Calculations on the reaction AlI* → Al* + I* on Al-terminated Al3Ta(110) precovered with 17.2 Al per nm² (1.4 nm² cell) with rev-vdW-DF2 (remark: this method puts whole depositions too far uphill) yield a ΔE_rxn (species adsorbed separately) of 0.09 eV.
With GGA-PBEsol, we obtain for the polar Pca2₁ phase of HfO2 with 12.5 cat.% Al and compensating vacancies on 3.12% of O sites (Hf28Al4O62 SQS (one configuration), (001) film strained biaxially by -2%, collective polarization reversal with role reversal of polar and spacer layers) (remark: not checked against measurements; a more distorted form of the stress-free polar phase is lower) a polarization switching barrier of 17.0 meV per formula unit, an end-point energy difference of the switching path (final minus initial) at fixed dopant arrangement of -27.0 meV per formula unit and a P_sp (half the switching charge along c) of 37.1 μC/cm2.
With transition-state theory on r2SCAN+rVV10, we obtain for the etch step (*Si)SiI3 + HF(g) → *SiH + SiI3F(g) (HF breaking the last Si-Si back bond) on H-terminated Si(111) (one H per surface Si atom) (1.15 nm² surface cell) (remark: this method missed its lab check on barriers; a lower path may exist) a log10(r/s⁻¹) for barrier crossing per vacant site from the gas at 1 Torr and 25 °C of -24.6, a log10(r/s⁻¹) for barrier crossing per vacant site from the gas at 1 Torr and 250 °C of -12.8, a log10(r/s⁻¹) for barrier crossing per vacant site from the gas at 1 Torr and 600 °C of -6.4, a log10 of the forward rate constant (s⁻¹) at 25 °C, starting from the adsorbed reactant of -19.4 and a log10 of the forward rate constant (s⁻¹) at 250 °C, starting from the adsorbed reactant of -6.2.
With r2SCAN+rVV10 with HSE06 band edges, we obtain for an interstitial W atom (W_i) in galena (lead monosulfide) [Fm-3m] (remark: a lower state may be missing; spin-orbit coupling matters here, and is left out; less sure for a partly filled d or f shell; a charge may not be stable; this method missed its lab check) an E(5+/4+) - E_VBM of 0.13 eV and an E_CBM - E(5+/4+) of 0.68 eV.
With r²SCAN, we obtain for Ni on Sn's site in rutile SnO2 [P42/mnm] (net spin 3 μB at charge -1 and 2 μB at charge -2) (remark: the spin is unsure) a ΔQ (-1/-2) of 0.88 amu^½ Å and a maximum ionic displacement between the -1 and -2 charge states of 0.07 Å.
With DD-PBE0 on HSE06 geometries, we obtain for the Si–Nb complex (Si_Hf–Nb_Hf) in monoclinic hafnium(IV) oxide [P21/c] (charge 0, spin 1/2, about C1 symmetry, nucleus: Si with 4 O at 1.64 to 1.72 Å, part of the defect, 3.81 Å from the atom with the most spin) (remark: the isotropic part lacks core polarization) an isotropic part of the ²⁹Si hyperfine tensor of -0.97 MHz and an anisotropic part b of the silicon-29 hyperfine interaction (where A∥ = a + 2b) of -0.30 MHz.
With r2SCAN ΔSCF on r2SCAN+rVV10 geometries, we obtain for a Cl atom (bonded to 3 Pt of the surface; one of 2 alike) of the adsorbed product of the step TiCl3* → TiCl2* + Cl* (earlier: TiCl4 dissociates at its bond to Cl) on bare (111)-oriented platinum surface (adsorbed at a surface density of 0.94 × 10¹⁴ per cm²) (remark: its lab check passed, but had no case like this; the program warned about the relaxation's electronic state; the product may have lower forms) a binding energy of the Cl 2p3/2 photoemission line (zero at the Fermi level, calibrated using one measured line) of 198.31 eV.
Calculations on the recoil ejection of TiO from the surface of bare TiN(100) modified by 2:1 O-for-N replacement (8.4/nm²) (single trajectory, E_recoil = 12.57 eV, TiO with its bridging ligands kicked collectively along the outward normal, 1 Ti–N + 3 Ti–O + 2 O–Ti bonds to the surface, Ti depth 2.55 Å below the top atom, cell area 0.71 nm², 0 K) with r2SCAN molecular dynamics yield a peak restoring force on the TiO group of 5.04 eV/Å, an upward displacement of the TiO at maximum restoring force of 1.48 Å, a polar emission angle of TiO on clearing the surface of 23 degrees, an in-plane COM kinetic energy of the outgoing TiO as it escapes the surface of 0.12 eV, an internal (rotational + vibrational) kinetic energy of the ejected TiO as it comes clear of 0.12 eV and a kinetic energy of the substrate when the TiO group clears the surface of 1.64 eV.
With r2SCAN+rVV10, we obtain for the reaction In-O + NH3 → In-NH2 + H-O of one molecule with one In-O bond in amorphous InGaZnO4 network (one site picked for a low TS, d(In–O) = 2.09 Å, CN(attacked In) = 5 O, CN(leaving O) = 1 Zn + 2 In, angles to the bond at O = 93°, 132°) (remark: this method missed its lab check on reaction energies; a learned potential made the glass; other bonds change too; the search is unsure in glasses with a metal; includes a lasting rearrangement of the glass) a ΔG of reaction at 25 °C, 1 bar per gas of 0.86 eV, a ΔG of reaction at 400 °C, 1 bar per gas of 1.51 eV and a ΔG of reaction at 900 °C, 1 bar per gas of 2.32 eV.
Calculations on a pair made of Si-site vanadium and C-site S in 4H-carborundum [P63mc] (4H polytype, charge 0, spin 3/2, on the quasi-cubic site of C and the quasi-cubic site of Si, about Cs symmetry, nucleus: V with 4 C at 2.02 to 2.49 Å and 1 S at 2.30 Å, part of the defect and with the most spin) with HSE yield a N↑ − N↓ in the atom's Voronoi cell of 2.270 electrons, a s-orbital spin population in the atom's PAW sphere of 0.016 electrons, a p-orbital spin population in the atom's PAW sphere of 0.032 electrons and a N_d↑ − N_d↓ in the atom's PAW sphere of 2.101 electrons.
Calculations on the F–Al complex (F_O–Al_Si) in alpha-quartz silicon(IV) oxide [P3221] (lowest-energy configuration for each charge state) with DD-r2SCAN (remark: the pair may not be bound; not checked against measurements) yield a lowest principal value of the elastic dipole tensor for q = -2, E_F = E_VBM (positive = expansive) of -2.7 eV, a median eigenvalue of P_ij for q = -2 and E_F = E_v (positive = lattice expansion) of 3.9 eV and an elastic dipole tensor, max. principal value (q = -2, E_F at VBM, > 0 for expansion) of 6.5 eV.
Calculations on the reaction AlH(Me-amd)* → Al(Me-amd)* + H* on Al-terminated Ni2Al3(10-11) (Me-amd: N,N'-dimethylacetamidinate) with r2SCAN+rVV10//rev-vdW-DF2 (remark: the same calculation in rev-vdW-DF2 missed its lab check) yield an activation energy (E_a) relative to the adsorbed reactant state of 1.07 eV.
Calculations on Mg on Ga's site next to Si on Ga's site in zinc-blende GaP [F-43m] (charge 0, atom: P with 1 Si at 2.24 Å, 2 Ga at 2.37 Å and 1 Mg at 2.50 Å, 2.2 Å from the defect) with PBEsol ΔSCF on r2SCAN geometries (remark: such values missed their lab check, which had only other elements; one k-point can split like atoms by about 0.3 eV) yield a P 2p XPS chemical shift relative to the defect-free host of -0.06 eV.
With r²SCAN, we obtain for the Si–Ge complex (Si_Zr–Ge_Zr) in baddeleyite (zirconium(IV) oxide) (charge -2, C1 symmetry, atom: the defect's Si, with 4 O as neighbours) (remark: the structure may be metastable in r2SCAN) an on-site force constant along the stiffest axis (all other atoms fixed) of 48.2 eV/Å², a middle eigenvalue of the on-site force-constant matrix with all other atoms held fixed of 41.6 eV/Å² and a lowest eigenvalue of the single-atom Hessian (all other atoms frozen) of 30.4 eV/Å².
Calculations on an O vacancy with added 2 H near the interface of amorphous SiO2 on monolayer MoS2 (1.8 Å into the amorphous SiO2 from interface 1) with r2SCAN+rVV10 (remark: one site in one model; not checked against measurements) yield a passivation reaction energy (negative if exothermic) exchanging atoms with H2 molecules at a Fermi level at mid-gap of monolayer MoS2 of -1.76 eV.
With PBEsol ΔSCF on r2SCAN+rVV10 geometries, we obtain for an O atom (bonded to C, and to Si of the surface) of intact adsorbed acetic acid on pristine β-Si3N4(10-10) (adsorbed at a surface density of 0.76 × 10¹⁴ per cm²) (remark: its lab check passed, but had no case like this; at best metastable, as a reacted form is lower; a bond of the surface opens) a binding energy E_b of the oxygen 1s level with respect to the vacuum level of the surface without adsorbates (calibrated to one measured line) of 537.01 eV.
Calculations on the SiH3-SiH3/OH⁻ etch reaction (silicon cluster model, Si-Si bond breaking, aqueous) (explicit solvation by 2 further H2O, 1 mol dm⁻³ etchant, by an associative mechanism) with ωB97M-V/SMD//B3LYP-D4 (remark: this method missed its lab check) yield an E_el(product complex) − E_el(separated reactants) of -128.6 kJ mol⁻¹.
Calculations on a Zn atom (bonded to 4 O; to 5 O without the defect; 2.07 Å from the defect) at an O vacancy with one H 3.4 Å away (charge -1; as H on metal; the missing O was bonded to 1 Ga and 2 Zn; the metals nearest to the vacant site are Zn at 1.6 Å, Zn at 1.7 Å, Zn at 2.1 Å, Zn at 2.2 Å and Zn at 3.3 Å) in a-InGaZnO (In:Ga:Zn = 1:1:4) with HSE06 on r2SCAN geometries (remark: such values missed their lab check; a learned potential made the glass; it may ionize in a larger cell; metals trap two of the electrons, and in HSE06 such forms are almost never as stable as charge +1; includes a lasting rearrangement of the glass) yield a ⁶⁷Zn quadrupole coupling constant (C_Q) of 33.4 MHz.
Calculations on Ge-site Cr (Cr_Ge) in tetragonal germanium(IV) oxide (charge +1, spin 1/2, about D2h symmetry, nucleus: O with 1 Cr at 1.88 Å and 2 Ge at 1.91 Å, 1.88 Å from the atom with the most spin, mean of 2 alike) with HSE yield a ¹⁷O HFC principal value A_ii (lowest in magnitude) of -1.43 MHz, a ¹⁷O principal hyperfine coupling constant (middle by magnitude) of 4.10 MHz, a ¹⁷O HFC principal value A_ii (greatest in magnitude) of 6.42 MHz and a core correction A_1c to the ¹⁷O Fermi-contact hyperfine coupling of -4.89 MHz.
With r²SCAN, we obtain for In at a Σ = 13 (510)[001] symmetric tilt GB in face-centred cubic Cu (Cu substitutional site, 1.2 Å off the boundary plane, 1 solute/0.98 nm²) (remark: this method missed its lab check) a segregation energy relative to a substitutional site in bulk Cu (negative = favorable segregation) of -0.36 eV.
Calculations on a neutral N atom on Sb's site in bare InSb(110) (1.80 nm² surface cell) with HSE06-D3(BJ)//r2SCAN+rVV10 (remark: r2SCAN+rVV10 missed its lab check) yield an energy change on moving the atom from the sixth layer to the top layer of -0.39 eV, an E_seg (layer 6 → layer 2), negative if favorable of -0.41 eV, a ΔE_seg(L6→L3), negative for favourable segregation of 0.05 eV and a layer-6-to-layer-4 segregation energy, negative values favour segregation of -0.07 eV.
Calculations on B diffusion along the (21-31) twin boundary in hcp Ru with GGA-PBEsol (remark: the same calculation in r2SCAN missed its lab check) yield a sum of migration energy along [-12-1-3] and any defect formation energy of 1.13 eV, an activation energy including any defect formation (in the plane, perpendicular to [-12-1-3]) of 2.50 eV, an activation energy difference relative to bulk diffusion, along the easiest direction of -0.68 eV and a Q_gb − Q_v + E_seg (minimum over directions, E_seg < 0 for segregation) of -3.14 eV.
Calculations on HI adsorbed on Rh(111) precovered with 2.5 Me-amd per nm² (1.57 nm² cell, Me-amd: N,N'-dimethylacetamidinate) with rev-vdW-DF2 yield a net Bader charge of the adsorbate of 0.04 e, an adsorbate-induced work function change of 0.00 eV and an upper end of the adsorbate's harmonic vibrational spectrum of 1421 cm^-1.
With HSE06 on r2SCAN geometries, we obtain for Se-doped BP (F-43m, 6.7×10²⁰ cm⁻³, 1.56% of P sites substituted) (neutral dopants in a periodic supercell, undoped r2SCAN lattice parameters, without SOC) (remark: not checked against measurements) a height of the Fermi level above the conduction band bottom of 0.194 eV.